Relaxed structures from a DFT study of interstitial Li at the In core of the perfect 60° dislocation in InP (F-43m)

They can include metastable forms and reference structures, such as a clean host or a free molecule. Learned potentials proposed many of the starting structures, and made any amorphous part.

The defect in the dipole's cell (In288LiP288, charge -1), relaxed in r2SCAN:
577
Lattice="19.6787 -20.5315 -0.9592 23.5939 20.5315 0.4259 0 0 16.707" pbc="T T T"
P 25.721 -0.467 -0.318
P 23.928 -3.84 -0.055
In 19.045 -2.972 -0.062
In 26.342 -2.982 -0.052
P 16.705 -3.881 0.042
P 21.707 -7.251 0.127
P 29.088 -7.171 0.138
In 24.113 -6.4 0.094
P 31.571 -3.541 0.086
P 21.511 -17.526 0.206
In 23.968 -16.65 0.201
P 24.133 -14.082 0.223
In 26.579 -13.246 0.23
P 26.639 -10.659 0.193
In 21.771 -9.812 0.201
In 29.074 -9.784 0.218
In 16.9 -6.42 0.209
In 31.513 -6.191 0.19
P 11.419 -0.63 0.238
In 16.784 -16.684 0.26
P 16.939 -14.128 0.334
In 19.333 -13.24 0.26
P 19.372 -10.683 0.261
In 14.613 -9.855 0.396
P 14.545 -7.323 0.409
In 34.199 -2.849 0.392
P 12.235 -10.723 0.534
In 12.059 -3.084 0.454
In 9.822 -6.615 0.642
P 42.149 -0.463 0.566
P 34.928 -0.357 0.57
In 37.414 0.437 0.563
P 7.407 -7.329 0.769
P 9.799 -4.126 0.801
P 37.981 2.955 0.755
In 5.354 -2.927 0.93
In 33.445 4.033 0.894
In 35.843 7.288 0.883
P 33.428 6.546 1.001
P 6.047 -0.443 1.138
In 1.323 0.472 1.097
P 31.078 3.144 1.085
In 31.014 10.685 1.112
In 8.575 0.391 1.163
P 9.211 2.906 1.194
In 28.64 7.378 1.226
P 28.608 9.899 1.231
In 11.792 3.617 1.281
P 11.769 6.265 1.258
P 26.295 6.438 1.33
In 14.183 7.222 1.325
P 14.202 9.838 1.258
P 21.479 9.817 1.347
In 16.639 10.684 1.324
In 23.876 10.698 1.317
P 16.721 13.266 1.316
P 23.946 13.255 1.346
In 26.339 14.16 1.303
In 26.424 3.894 1.399
P 19.107 6.393 1.39
In 21.511 7.256 1.384
In 19.168 14.101 1.361
P 19.4 16.661 1.418
P 26.542 16.708 1.392
In 21.856 17.552 1.428
P 14.915 -0.554 1.472
P 16.848 2.96 1.452
P 24.087 2.968 1.497
In 19.255 3.828 1.487
In 17.254 0.408 1.641
P 22.149 -0.458 1.74
P 29.318 -0.397 1.742
In 24.512 0.437 1.745
P 20.276 -3.846 2.047
In 22.659 -2.984 2.009
P 27.677 -3.789 2.076
In 15.495 -3.004 2.112
In 30.122 -2.876 2.119
P 25.371 -7.234 2.195
In 20.482 -6.397 2.209
In 27.795 -6.366 2.211
In 31.439 0.834 2.172
P 17.924 -17.565 2.34
In 20.343 -16.655 2.298
P 20.516 -14.096 2.343
In 22.933 -13.226 2.312
P 22.986 -10.66 2.291
P 30.273 -10.711 2.319
In 25.408 -9.808 2.275
P 18.104 -7.274 2.297
P 32.725 -7.146 2.301
In 15.794 -13.237 2.433
In 18.181 -9.821 2.354
In 35.199 -6.374 2.44
P 15.8 -10.697 2.474
In 13.355 -6.484 2.51
P 13.217 -3.963 2.52
P 35.394 -3.799 2.475
In 37.909 -2.98 2.549
In 11.042 -9.918 2.639
P 38.561 -0.473 2.639
P 11.009 -7.408 2.712
In 41.013 0.435 2.651
In 34.121 0.681 2.78
In 6.281 -6.439 2.876
In 8.771 -3.172 2.918
In 36.934 3.917 2.86
P 6.37 -3.903 3
P 34.537 3.175 2.998
P 37.003 6.446 2.961
In 32.255 7.356 3.109
P 2.461 -0.423 3.176
In 4.925 0.47 3.219
P 5.478 3.002 3.247
In 29.913 4.013 3.218
P 32.212 9.873 3.181
P 9.522 -0.73 3.284
In 7.987 3.806 3.277
P 8.101 6.392 3.282
P 29.866 6.531 3.269
In 10.565 7.2 3.333
In 27.435 10.738 3.332
In 12.999 10.763 3.331
In 13.553 0.262 3.435
P 13.132 2.846 3.393
P 15.444 6.377 3.43
In 25.102 7.288 3.423
P 17.855 9.814 3.418
P 25.059 9.839 3.402
In 20.275 10.671 3.435
P 20.359 13.235 3.446
P 27.474 13.275 3.381
In 22.775 14.118 3.441
P 27.629 3.005 3.482
In 15.546 3.789 3.508
P 22.724 6.402 3.478
In 17.867 7.239 3.468
P 23.009 16.674 3.508
In 25.428 17.597 3.49
P 20.505 2.971 3.596
In 22.885 3.847 3.575
P 18.532 -0.454 3.772
In 20.904 0.428 3.792
In 28.08 0.495 3.811
P 25.755 -0.466 3.86
P 23.929 -3.841 4.123
In 19.046 -2.971 4.115
In 26.342 -2.985 4.132
P 16.705 -3.88 4.219
P 21.707 -7.251 4.304
P 29.088 -7.177 4.318
In 24.113 -6.401 4.272
P 31.577 -3.554 4.272
P 21.515 -17.523 4.379
In 16.795 -16.679 4.44
In 23.971 -16.649 4.376
P 24.134 -14.082 4.399
In 19.336 -13.238 4.438
In 26.58 -13.247 4.406
P 19.373 -10.681 4.438
P 26.639 -10.661 4.37
In 21.772 -9.811 4.378
In 29.074 -9.789 4.395
In 16.9 -6.418 4.386
In 31.517 -6.208 4.37
P 11.417 -0.633 4.416
P 16.942 -14.124 4.512
In 14.614 -9.852 4.574
P 14.545 -7.321 4.586
In 12.058 -3.086 4.63
In 34.216 -2.889 4.562
P 12.236 -10.719 4.713
P 42.169 -0.464 4.719
In 9.82 -6.619 4.819
P 35.059 -0.425 4.821
In 37.52 0.433 4.762
P 7.405 -7.336 4.944
P 37.99 2.963 4.941
P 9.798 -4.129 4.977
In 5.353 -2.927 5.107
In 33.429 4.044 5.13
In 35.845 7.294 5.068
P 33.43 6.557 5.187
P 6.041 -0.442 5.315
In 8.571 0.391 5.34
In 1.337 0.474 5.263
P 31.076 3.16 5.311
In 31.011 10.678 5.286
P 9.21 2.906 5.371
P 11.767 6.264 5.435
In 28.661 7.335 5.375
P 14.2 9.836 5.436
P 28.615 9.865 5.395
In 11.79 3.616 5.458
P 26.305 6.42 5.5
In 14.181 7.22 5.502
P 21.477 9.818 5.525
In 16.639 10.677 5.499
In 23.875 10.699 5.496
P 16.723 13.258 5.489
P 23.944 13.256 5.524
In 19.168 14.099 5.535
In 26.337 14.162 5.48
P 14.915 -0.553 5.649
P 16.848 2.961 5.63
In 26.454 3.873 5.578
P 19.106 6.394 5.568
In 21.51 7.257 5.562
P 19.404 16.659 5.59
P 26.54 16.711 5.569
In 21.861 17.553 5.603
P 24.105 2.965 5.67
In 19.256 3.829 5.665
In 17.255 0.409 5.818
P 22.154 -0.458 5.912
P 29.329 -0.409 5.941
In 24.521 0.431 5.913
P 20.276 -3.845 6.223
In 22.659 -2.984 6.187
In 31.474 0.812 6.236
P 27.678 -3.794 6.256
In 15.495 -3.003 6.289
In 30.124 -2.881 6.306
P 25.37 -7.236 6.372
In 20.481 -6.396 6.386
In 27.794 -6.369 6.391
P 17.939 -17.558 6.517
In 20.355 -16.652 6.475
P 20.521 -14.093 6.52
In 22.937 -13.225 6.489
P 22.987 -10.659 6.468
P 30.271 -10.714 6.498
In 18.181 -9.821 6.531
In 25.409 -9.809 6.452
P 18.103 -7.274 6.474
P 32.723 -7.152 6.484
In 15.794 -13.238 6.612
In 35.201 -6.394 6.616
P 35.403 -3.824 6.65
P 15.8 -10.698 6.651
In 13.356 -6.482 6.688
P 13.217 -3.961 6.697
In 37.918 -2.992 6.727
In 11.042 -9.914 6.818
P 38.659 -0.503 6.81
In 41.082 0.438 6.821
P 11.009 -7.405 6.889
In 6.28 -6.44 7.05
In 34.122 0.655 6.962
In 36.927 3.913 7.05
In 8.771 -3.173 7.094
P 37.003 6.443 7.142
P 6.369 -3.904 7.175
P 34.536 3.156 7.204
In 32.248 7.366 7.294
P 2.452 -0.418 7.357
In 4.919 0.471 7.397
P 5.476 3.002 7.424
In 29.934 4.025 7.447
P 32.211 9.881 7.359
P 9.521 -0.73 7.459
In 7.985 3.805 7.454
P 8.1 6.391 7.46
P 29.86 6.542 7.454
In 10.564 7.197 7.511
In 27.441 10.727 7.492
In 12.998 10.757 7.51
In 13.552 0.263 7.612
P 13.131 2.847 7.57
P 15.443 6.378 7.608
In 17.866 7.241 7.646
In 25.111 7.28 7.592
P 17.854 9.816 7.597
P 25.062 9.832 7.574
In 20.274 10.674 7.613
P 20.356 13.239 7.624
P 27.475 13.267 7.55
In 22.772 14.122 7.618
P 27.647 2.997 7.665
In 15.546 3.79 7.685
In 22.895 3.843 7.746
P 22.729 6.399 7.651
P 23.006 16.679 7.688
In 25.426 17.601 7.667
P 20.512 2.972 7.77
P 18.536 -0.453 7.947
P 25.748 -0.467 8.032
In 20.91 0.428 7.966
In 28.081 0.479 8.008
P 23.928 -3.842 8.299
In 19.046 -2.971 8.292
In 26.342 -2.982 8.313
In 24.112 -6.401 8.449
P 16.706 -3.879 8.396
P 26.639 -10.661 8.548
P 21.706 -7.251 8.48
P 29.087 -7.177 8.497
P 31.58 -3.552 8.453
P 21.517 -17.523 8.56
In 16.803 -16.677 8.619
In 23.972 -16.65 8.555
P 24.135 -14.082 8.577
In 19.339 -13.237 8.615
In 26.58 -13.247 8.584
P 19.373 -10.681 8.615
In 21.772 -9.811 8.555
In 29.074 -9.789 8.574
In 16.901 -6.418 8.562
In 31.515 -6.202 8.551
P 11.416 -0.631 8.592
P 16.947 -14.123 8.688
In 34.225 -2.905 8.733
In 14.614 -9.852 8.752
P 14.546 -7.321 8.763
In 12.058 -3.084 8.807
P 12.237 -10.718 8.89
P 35.199 -0.487 8.912
P 42.165 -0.46 8.925
In 37.611 0.424 8.91
In 9.821 -6.616 8.996
P 7.405 -7.329 9.12
P 38.005 2.961 9.117
P 9.799 -4.127 9.154
In 35.842 7.294 9.247
In 5.353 -2.927 9.282
In 33.398 4.05 9.318
P 33.427 6.564 9.366
P 6.039 -0.441 9.492
In 8.57 0.391 9.516
In 1.334 0.474 9.454
P 9.209 2.906 9.548
In 31.01 10.684 9.464
P 31.048 3.189 9.555
In 11.79 3.616 9.635
P 11.767 6.264 9.613
In 28.653 7.355 9.55
P 14.2 9.838 9.617
P 28.611 9.882 9.569
In 26.338 14.16 9.649
P 19.108 6.395 9.743
P 26.306 6.419 9.675
In 14.181 7.222 9.68
In 21.514 7.256 9.734
P 21.479 9.819 9.699
In 16.639 10.68 9.681
In 23.878 10.699 9.666
P 16.719 13.26 9.676
P 23.945 13.256 9.698
In 19.165 14.099 9.716
P 26.539 16.709 9.744
P 14.916 -0.552 9.824
P 16.85 2.961 9.805
P 24.108 2.966 9.846
In 19.258 3.829 9.837
In 26.462 3.869 9.752
P 19.403 16.66 9.776
In 21.858 17.556 9.783
In 17.256 0.409 9.992
P 22.154 -0.457 10.088
P 29.304 -0.399 10.135
In 24.522 0.432 10.088
In 31.549 0.718 10.088
P 20.276 -3.846 10.4
P 27.674 -3.794 10.434
In 22.659 -2.983 10.362
P 25.368 -7.238 10.549
In 15.496 -3.002 10.465
In 30.115 -2.853 10.478
P 22.986 -10.661 10.645
In 25.407 -9.81 10.629
In 20.481 -6.397 10.563
In 27.79 -6.366 10.568
P 17.937 -17.563 10.698
In 20.352 -16.654 10.655
P 20.519 -14.095 10.698
In 22.935 -13.226 10.667
P 30.272 -10.711 10.676
In 18.18 -9.824 10.708
P 18.103 -7.275 10.651
P 32.72 -7.142 10.667
In 15.79 -13.244 10.788
P 15.799 -10.703 10.827
In 35.196 -6.38 10.802
P 35.393 -3.809 10.845
In 13.357 -6.48 10.864
P 13.218 -3.959 10.874
In 37.907 -2.981 10.904
In 11.044 -9.91 10.994
P 38.615 -0.488 11.035
In 41.048 0.435 11.025
In 34.168 0.613 10.969
P 11.011 -7.401 11.066
In 6.281 -6.436 11.226
In 36.909 3.894 11.222
In 8.771 -3.17 11.271
P 37.001 6.429 11.314
P 6.37 -3.901 11.352
P 34.52 3.123 11.364
P 2.454 -0.422 11.542
In 32.241 7.376 11.468
P 32.213 9.891 11.536
P 9.522 -0.728 11.636
In 4.92 0.47 11.577
P 5.477 3.002 11.603
In 7.986 3.805 11.632
P 8.1 6.391 11.637
P 29.844 6.587 11.639
P 13.132 2.848 11.746
In 29.919 4.074 11.652
In 10.564 7.2 11.689
P 25.061 9.836 11.749
In 27.437 10.738 11.667
In 12.997 10.766 11.69
P 27.474 13.276 11.726
In 13.554 0.264 11.788
P 15.445 6.378 11.785
P 22.728 6.401 11.826
In 17.868 7.241 11.822
In 25.109 7.285 11.762
P 17.856 9.817 11.776
In 20.276 10.673 11.789
P 20.358 13.238 11.803
In 22.774 14.121 11.794
In 25.426 17.598 11.845
P 20.508 2.972 11.945
P 27.644 3.008 11.851
In 15.548 3.79 11.861
In 22.89 3.845 11.916
P 23.005 16.678 11.866
P 18.533 -0.454 12.123
In 20.906 0.428 12.139
P 25.742 -0.459 12.213
In 28.08 0.486 12.207
P 23.927 -3.841 12.475
In 19.046 -2.971 12.468
In 26.339 -2.972 12.485
In 24.112 -6.4 12.626
P 16.705 -3.88 12.572
P 31.571 -3.524 12.631
P 21.514 -17.526 12.739
In 23.971 -16.65 12.733
P 26.64 -10.659 12.725
In 21.77 -9.812 12.732
P 21.706 -7.252 12.657
P 29.088 -7.17 12.673
In 16.901 -6.418 12.739
In 31.51 -6.176 12.73
In 16.789 -16.683 12.792
P 24.134 -14.082 12.755
In 19.334 -13.24 12.792
In 26.58 -13.246 12.761
P 19.372 -10.683 12.792
In 29.074 -9.782 12.751
P 11.418 -0.629 12.768
P 16.941 -14.128 12.865
In 14.615 -9.852 12.927
P 14.546 -7.321 12.939
In 34.215 -2.834 12.911
In 12.059 -3.082 12.984
P 12.238 -10.719 13.064
P 42.156 -0.463 13.112
In 37.465 0.42 13.114
In 9.823 -6.613 13.172
P 35.007 -0.375 13.151
In 31.591 0.648 13.188
P 7.407 -7.324 13.298
P 9.8 -4.124 13.331
P 37.993 2.946 13.289
In 35.846 7.293 13.416
In 5.354 -2.927 13.46
In 33.415 4.045 13.494
P 33.432 6.559 13.53
In 1.327 0.471 13.635
In 31.012 10.691 13.64
P 6.042 -0.442 13.67
In 8.572 0.391 13.693
P 9.21 2.907 13.725
P 31.052 3.193 13.726
In 28.638 7.39 13.724
In 11.791 3.617 13.812
P 11.769 6.265 13.789
P 14.202 9.839 13.791
P 28.606 9.909 13.753
In 23.879 10.699 13.843
In 26.339 14.159 13.83
In 26.434 3.886 13.907
P 19.109 6.395 13.92
P 26.298 6.434 13.855
In 14.182 7.223 13.856
In 21.513 7.256 13.911
P 21.48 9.818 13.876
In 16.639 10.684 13.858
P 16.72 13.265 13.855
P 23.946 13.256 13.875
In 19.166 14.103 13.893
P 26.541 16.708 13.921
P 14.917 -0.552 14.001
P 16.849 2.961 13.981
P 24.091 2.969 14.024
In 19.257 3.829 14.014
P 19.396 16.663 13.953
In 21.853 17.553 13.962
In 17.257 0.409 14.17
P 22.142 -0.461 14.267
P 29.409 -0.284 14.337
In 24.503 0.434 14.255
In 22.657 -2.986 14.537
P 20.274 -3.848 14.577
P 27.689 -3.766 14.604
In 15.497 -3.002 14.642
In 30.117 -2.778 14.65
P 25.376 -7.228 14.725
In 20.48 -6.399 14.739
In 27.799 -6.345 14.741
In 20.344 -16.656 14.831
In 22.934 -13.224 14.843
P 22.988 -10.658 14.821
In 25.41 -9.802 14.805
P 18.102 -7.277 14.828
P 32.724 -7.141 14.835
P 17.927 -17.566 14.872
P 20.517 -14.096 14.874
P 30.273 -10.71 14.851
In 18.178 -9.825 14.884
In 15.784 -13.247 14.963
P 15.797 -10.705 15.003
In 13.359 -6.479 15.041
In 35.196 -6.362 14.975
P 35.381 -3.788 15.016
P 13.218 -3.959 15.05
In 37.897 -2.982 15.084
In 11.048 -9.908 15.169
P 11.012 -7.399 15.242
P 38.568 -0.481 15.203
In 41.013 0.434 15.197
In 33.697 0.619 15.228
In 6.282 -6.437 15.406
In 8.772 -3.17 15.448
In 36.898 3.889 15.384
P 6.37 -3.902 15.53
P 34.527 3.069 15.519
P 36.995 6.424 15.487
In 32.268 7.381 15.637
P 2.456 -0.423 15.717
Li 30.905 1.428 15.747
P 32.216 9.894 15.711
P 9.524 -0.729 15.812
In 4.921 0.47 15.754
P 5.477 3.001 15.78
In 7.986 3.806 15.809
In 29.862 4.157 15.763
P 8.101 6.392 15.814
P 29.85 6.641 15.817
P 13.133 2.847 15.923
In 10.565 7.201 15.865
In 25.103 7.289 15.944
P 25.059 9.839 15.929
In 27.434 10.741 15.858
In 12.999 10.767 15.863
P 27.474 13.277 15.909
In 13.555 0.263 15.965
P 27.618 3.045 16.024
In 15.548 3.79 16.038
P 15.445 6.378 15.961
P 22.725 6.402 16.006
In 17.868 7.241 15.999
P 17.856 9.816 15.951
In 20.277 10.673 15.965
P 20.359 13.237 15.978
In 22.775 14.119 15.971
P 23.007 16.674 16.041
In 25.427 17.596 16.021
P 20.504 2.971 16.124
In 22.883 3.847 16.097
P 18.532 -0.455 16.303
In 20.904 0.428 16.322
In 28.02 0.515 16.325
